reaction IrCp(CO)* → Ir(CO)* + (Cp)* on Ir(111)
functional: rev-vdW-DF2
remark: this method missed its lab check
activation barrier from the adsorbed reactant: 0.52 eV

gaseous Fe(C4H6), name: (butadiene)iron
functional: ωB97X-D3(BJ)
shortest Fe-C distance (center to ligand): 2.046 Å
longest Fe-C distance (center to ligand): 2.265 Å

Si2CN4 in Aea2, interstitial As
functional: DD-RSH-CAM
remark: a lower state may be missing; this method missed its lab check
transition level above valence band (+3/+2): 1.63 eV
transition level below conduction band (+3/+2): 5.84 eV
transition level above valence band (+2/+1): 2.32 eV
transition level below conduction band (+2/+1): 5.15 eV
transition level above valence band (+1/0): 3.28 eV
transition level below conduction band (+1/0): 4.19 eV

unpassivated silicon (100) in the p(2×2) tilted-dimer structure, surface Si atom (bonded to 3 Si, and to F of the adsorbate; 0.3 Å below the adsorbate-free surface's top heavy atom; one of 2 alike) beside reacted F2 (split into 2 × F (on Si)), adsorbate coverage of 0.85 per nm²
functional: PBEsol ΔSCF on r2SCAN+rVV10 geometries
remark: other products may be lower
core-level Si 2p3/2 binding energy (from the vacuum level of the adsorbate-free surface, calibrated to one measured line): 105.25 eV
core-level Si 2p3/2 binding-energy shift (relative to the substrate's own line): 0.91 eV

Pca2_1 HfO2 (011) slab in vacuum (8 cation layers), polar axis [001], H2O-covered surfaces (1 H2O/37 Å² each)
functional: PBEsol on r2SCAN+rVV10 geometries
remark: the same calculation in r2SCAN+rVV10 missed its lab check; includes the effect of the field from its faces' net charge; rough, as the bare film leaves this phase
energy change from the bare film (per H2O taken up, negative if favorable): -0.969 eV

aqueous etch step in which HF breaks the Si-N bond of Si(OH)2-NH in silicon nitride modeled as the ring cluster Si(OH)2NH(SiH2NH)2, explicit solvation by 3 further H2O, 1 mol dm⁻³ etchant, by an associative mechanism
functional: PBE0-D3(BJ)/SMD//B3LYP-D4
remark: this method missed its lab check
Gibbs energy of the reactant complex relative to the separated reactants (25 °C): 22.1 kJ/mol
Gibbs energy of the first transition state relative to the separated reactants (Si-F forms, 25 °C): 44.6 kJ/mol
Gibbs energy of the intermediate relative to the separated reactants (adduct, 25 °C): -4.1 kJ/mol
Gibbs energy of the second transition state relative to the separated reactants (Si-N breaks, 25 °C): 0.7 kJ/mol
Gibbs energy of the product complex relative to the separated reactants (25 °C): -43.0 kJ/mol

β-Si3N4(0001) with 6.0 × 10¹⁴ cm⁻² OH and 6.0 × 10¹⁴ cm⁻² NH, bis(cyclopentadienyl)dihydridomolybdenum adsorbed, surface cell area 1.50 nm², p = 10 Pa
functional: transition-state theory on ωB97M-V//r2SCAN+rVV10
remark: not checked against measurements; the slab has a lower form
log10 of the equilibrium fractional coverage by the intact molecule, ignoring reactions (250 °C): -5.0

the fourth transition state in the aqueous cleavage of the Si-C bond of Si(OH)3-CH2SiH3 (a cluster model of SiC or SiCO) by H3PO4, 3 further explicit waters, etchant at 1 mol/L, dissociative path; at this point: Si-O forms
functional: ωB97M-V/SMD//B3LYP-D4
intrinsic atomic orbital charge on the central Si: 1.88 e
intrinsic atomic orbital charge on the leaving C: -0.88 e
Si-O Wiberg bond order (forming bond): 0.16